DFT results

Re2NbS3Se3 (P3m1) by rev-vdW-DF2 -> average DOS within approximately ±0.2 eV of the Fermi level 0.944 states/eV per atom